First-principles data

gas-phase reaction InH2(NMe2) → InH2 + NMe2 | a collision-limit estimate on ωB97M-V//PBE0-D3(BJ) (remark: not checked against measurements) | log10 k∞ (s⁻¹), upper bound, 200 °C: -10.5 | log10 k∞ (s⁻¹), upper bound, 300 °C: -5.5 | log10 k∞ (s⁻¹), upper bound, 400 °C: -1.9
gas-phase reaction ReCp(CO)2(PH3) → ReCp(CO)2 + PH3 | a collision-limit estimate on CCSD(T)//PBE0-D3(BJ) (remark: not checked against measurements) | log10 k∞ (s⁻¹), upper bound, 200 °C: -7.7 | log10 k∞ (s⁻¹), upper bound, 300 °C: -3.2 | log10 k∞ (s⁻¹), upper bound, 400 °C: -0.1
gas-phase reaction Fe(tfac)3 → Fe(tfac)2 + tfac, tfac: trifluoroacetylacetonato | a collision-limit estimate on PBE0-D3(BJ) (remark: not checked against measurements; a ground state's spin is unsure) | log10 k∞ (s⁻¹), upper bound, 200 °C: -2.3 | log10 k∞ (s⁻¹), upper bound, 300 °C: 1.8 | log10 k∞ (s⁻¹), upper bound, 400 °C: 4.6
gas-phase reaction Hf(hmds)(OMe)3 → Hf(OMe)3 + hmds, hmds: bis(trimethylsilyl)amido | a collision-limit estimate on PBE0-D3(BJ) (remark: not checked against measurements) | log10 k∞ (s⁻¹), upper bound, 200 °C: -27.6 | log10 k∞ (s⁻¹), upper bound, 300 °C: -18.8 | log10 k∞ (s⁻¹), upper bound, 400 °C: -12.7
gas-phase reaction La(dmae)3 → La(dmae)2 + dmae, dmae: 2-dimethylaminoethoxo | a collision-limit estimate on ωB97M(2)//PBE0-D3(BJ) (remark: not checked against measurements; the functionals disagree widely) | log10 k∞ (s⁻¹), upper bound, 200 °C: -36.3 | log10 k∞ (s⁻¹), upper bound, 300 °C: -26.3 | log10 k∞ (s⁻¹), upper bound, 400 °C: -19.3
gas-phase reaction CI4 → CI3 + I | a collision-limit estimate on PBE0-D3(BJ) (remark: not checked against measurements) | log10 k∞ (s⁻¹), upper bound, 200 °C: 1.9 | log10 k∞ (s⁻¹), upper bound, 300 °C: 4.7 | log10 k∞ (s⁻¹), upper bound, 400 °C: 6.6
the gas-phase reaction Te(iBu)2 → Te(iBu) + iBu | a collision-limit estimate on r2SCAN-D4//PBE0-D3(BJ) (remark: not checked against measurements) | log10 k∞ (s⁻¹), upper bound, 200 °C: -1.5 | log10 k∞ (s⁻¹), upper bound, 300 °C: 2.3 | log10 k∞ (s⁻¹), upper bound, 400 °C: 5.0
gas-phase reaction RuCp(allyl)(CO) → RuCp(CO) + allyl | a collision-limit estimate on r2SCAN-D4//PBE0-D3(BJ) (remark: not checked against measurements) | log10 k∞ (s⁻¹), upper bound, 200 °C: -16.7 | log10 k∞ (s⁻¹), upper bound, 300 °C: -10.2 | log10 k∞ (s⁻¹), upper bound, 400 °C: -5.7
the gas-phase reaction VI4 → VI3 + I | a collision-limit estimate on r2SCAN-D4//PBE0-D3(BJ) (remark: not checked against measurements) | log10 k∞ (s⁻¹), upper bound, 200 °C: -4.9 | log10 k∞ (s⁻¹), upper bound, 300 °C: -1.0 | log10 k∞ (s⁻¹), upper bound, 400 °C: 1.7
gas-phase reaction RuF4 → RuF3 + F | a collision-limit estimate on ωB97M(2)//PBE0-D3(BJ) (remark: not checked against measurements) | log10 k∞ (s⁻¹), upper bound, 200 °C: -19.7 | log10 k∞ (s⁻¹), upper bound, 300 °C: -13.2 | log10 k∞ (s⁻¹), upper bound, 400 °C: -8.7
the gas-phase reaction ZrHCl3 → ZrCl3 + H | a collision-limit estimate on ωB97M-V//PBE0-D3(BJ) (remark: not checked against measurements) | log10 k∞ (s⁻¹), upper bound, 200 °C: -15.5 | log10 k∞ (s⁻¹), upper bound, 300 °C: -9.9 | log10 k∞ (s⁻¹), upper bound, 400 °C: -6.1
the gas-phase reaction ZnF → Zn + F | a collision-limit estimate on ωB97M(2)//PBE0-D3(BJ) (remark: not checked against measurements) | log10 k∞ (s⁻¹), upper bound, 200 °C: -17.1 | log10 k∞ (s⁻¹), upper bound, 300 °C: -11.6 | log10 k∞ (s⁻¹), upper bound, 400 °C: -7.7
gas-phase reaction Mo(NtBu)2(NH2)2 → Mo(NtBu)2(NH2) + NH2 | a collision-limit estimate on PBE0-D3(BJ) (remark: not checked against measurements) | log10 k∞ (s⁻¹), upper bound, 200 °C: -19.6 | log10 k∞ (s⁻¹), upper bound, 300 °C: -12.9 | log10 k∞ (s⁻¹), upper bound, 400 °C: -8.3
gas-phase reaction Mg(acac)2(NH2Me) → Mg(acac)2 + MeNH2, acac: acetylacetonato | a collision-limit estimate on ωB97M(2)//PBE0-D3(BJ) (remark: not checked against measurements) | log10 k∞ (s⁻¹), upper bound, 200 °C: 10.5 | log10 k∞ (s⁻¹), upper bound, 300 °C: 11.7 | log10 k∞ (s⁻¹), upper bound, 400 °C: 12.6
gas-phase reaction SiCpF3 → SiF3 + Cp | a collision-limit estimate on ωB97M-V//PBE0-D3(BJ) (remark: not checked against measurements) | log10 k∞ (s⁻¹), upper bound, 200 °C: -18.7 | log10 k∞ (s⁻¹), upper bound, 300 °C: -12.0 | log10 k∞ (s⁻¹), upper bound, 400 °C: -7.3
gas-phase reaction SiCp(OMe)3 → Si(OMe)3 + Cp | a collision-limit estimate on ωB97M(2)//PBE0-D3(BJ) (remark: not checked against measurements) | log10 k∞ (s⁻¹), upper bound, 200 °C: -17.4 | log10 k∞ (s⁻¹), upper bound, 300 °C: -10.9 | log10 k∞ (s⁻¹), upper bound, 400 °C: -6.3
gas-phase reaction Ru(PF3)4 → Ru(PF3)3 + PF3 | a collision-limit estimate on r2SCAN-D4//PBE0-D3(BJ) (remark: not checked against measurements; a ground state's spin is unsure) | log10 k∞ (s⁻¹), upper bound, 200 °C: -1.6 | log10 k∞ (s⁻¹), upper bound, 300 °C: 2.0 | log10 k∞ (s⁻¹), upper bound, 400 °C: 4.6
gas-phase reaction FeCpEt(CO)2 → FeCp(CO)2 + Et | a collision-limit estimate on ωB97M(2)//PBE0-D3(BJ) (remark: not checked against measurements; far from the other functionals) | log10 k∞ (s⁻¹), upper bound, 200 °C: -5.7 | log10 k∞ (s⁻¹), upper bound, 300 °C: -1.2 | log10 k∞ (s⁻¹), upper bound, 400 °C: 2.0
gas-phase reaction AlH3 → AlH2 + H | a collision-limit estimate on PBE0-D3(BJ) (remark: not checked against measurements) | log10 k∞ (s⁻¹), upper bound, 200 °C: -19.8 | log10 k∞ (s⁻¹), upper bound, 300 °C: -13.4 | log10 k∞ (s⁻¹), upper bound, 400 °C: -8.9
gas-phase reaction MoO(OiPr)4 → MoO(OiPr)3 + OiPr | a collision-limit estimate on ωB97M-V//PBE0-D3(BJ) (remark: not checked against measurements) | log10 k∞ (s⁻¹), upper bound, 200 °C: -7.6 | log10 k∞ (s⁻¹), upper bound, 300 °C: -2.5 | log10 k∞ (s⁻¹), upper bound, 400 °C: 1.0
gas-phase reaction ZnCl(dmae) → ZnCl + dmae, dmae: 2-dimethylaminoethoxo | a collision-limit estimate on ωB97M-V//PBE0-D3(BJ) (remark: not checked against measurements; unsure, as CCSD(T) disagrees) | log10 k∞ (s⁻¹), upper bound, 200 °C: -26.0 | log10 k∞ (s⁻¹), upper bound, 300 °C: -18.1 | log10 k∞ (s⁻¹), upper bound, 400 °C: -12.5
the gas-phase reaction WF(OH)5 → W(OH)5 + F | a collision-limit estimate on ωB97M-V//PBE0-D3(BJ) (remark: not checked against measurements) | log10 k∞ (s⁻¹), upper bound, 200 °C: -29.1 | log10 k∞ (s⁻¹), upper bound, 300 °C: -21.0 | log10 k∞ (s⁻¹), upper bound, 400 °C: -15.3
the gas-phase reaction [Ta(NH2)5]2 → 2 Ta(NH2)5 | a collision-limit estimate on ωB97M-V//PBE0-D3(BJ) (remark: not checked against measurements) | log10 k∞ (s⁻¹), upper bound, 200 °C: 6.2 | log10 k∞ (s⁻¹), upper bound, 300 °C: 8.8 | log10 k∞ (s⁻¹), upper bound, 400 °C: 10.6
the gas-phase reaction [Ga(OtBu)3]2 → 2 Ga(OtBu)3 | a collision-limit estimate on ωB97M-V//PBE0-D3(BJ) (remark: not checked against measurements) | log10 k∞ (s⁻¹), upper bound, 200 °C: -2.5 | log10 k∞ (s⁻¹), upper bound, 300 °C: 1.5 | log10 k∞ (s⁻¹), upper bound, 400 °C: 4.3
gas-phase reaction Ag(tfac) → Ag + tfac, tfac: trifluoroacetylacetonato | a collision-limit estimate on CCSD(T)//PBE0-D3(BJ) (remark: not checked against measurements) | log10 k∞ (s⁻¹), upper bound, 200 °C: -11.2 | log10 k∞ (s⁻¹), upper bound, 300 °C: -6.3 | log10 k∞ (s⁻¹), upper bound, 400 °C: -2.9
gas-phase reaction SiH3(dmae) → SiH3 + dmae, dmae: 2-dimethylaminoethoxo | a collision-limit estimate on r2SCAN-D4//PBE0-D3(BJ) (remark: not checked against measurements) | log10 k∞ (s⁻¹), upper bound, 200 °C: -25.3 | log10 k∞ (s⁻¹), upper bound, 300 °C: -17.5 | log10 k∞ (s⁻¹), upper bound, 400 °C: -12.0
the gas-phase reaction SiH3Ph → SiH3 + Ph | a collision-limit estimate on PBE0-D3(BJ) (remark: not checked against measurements) | log10 k∞ (s⁻¹), upper bound, 200 °C: -24.5 | log10 k∞ (s⁻¹), upper bound, 300 °C: -16.9 | log10 k∞ (s⁻¹), upper bound, 400 °C: -11.6
gas-phase reaction LaCl3(C2H4) → LaCl3 + C2H4 | a collision-limit estimate on ωB97M(2)//PBE0-D3(BJ) (remark: not checked against measurements) | log10 k∞ (s⁻¹), upper bound, 200 °C: 9.0 | log10 k∞ (s⁻¹), upper bound, 300 °C: 10.2 | log10 k∞ (s⁻¹), upper bound, 400 °C: 11.1
gas-phase reaction SiCl2(OH2) → SiCl2 + H2O | a collision-limit estimate on ωB97M-V//PBE0-D3(BJ) (remark: not checked against measurements) | log10 k∞ (s⁻¹), upper bound, 200 °C: 11.6 | log10 k∞ (s⁻¹), upper bound, 300 °C: 12.4 | log10 k∞ (s⁻¹), upper bound, 400 °C: 13.0
gas-phase reaction ZnCl2(SMe2) → ZnCl2 + Me2S | a collision-limit estimate on ωB97M-V//PBE0-D3(BJ) (remark: not checked against measurements) | log10 k∞ (s⁻¹), upper bound, 200 °C: 8.7 | log10 k∞ (s⁻¹), upper bound, 300 °C: 10.1 | log10 k∞ (s⁻¹), upper bound, 400 °C: 11.1
gas-phase reaction MnCl(CO)5 → Mn(CO)5 + Cl | a collision-limit estimate on ωB97M(2)//PBE0-D3(BJ) (remark: not checked against measurements) | log10 k∞ (s⁻¹), upper bound, 200 °C: -16.4 | log10 k∞ (s⁻¹), upper bound, 300 °C: -10.5 | log10 k∞ (s⁻¹), upper bound, 400 °C: -6.4
gas-phase reaction Fe(CO)4(NMe3) → Fe(CO)3(NMe3) + CO | a collision-limit estimate on r2SCAN-D4//PBE0-D3(BJ) (remark: not checked against measurements; a ground state's spin is unsure) | log10 k∞ (s⁻¹), upper bound, 200 °C: 3.9 | log10 k∞ (s⁻¹), upper bound, 300 °C: 6.7 | log10 k∞ (s⁻¹), upper bound, 400 °C: 8.6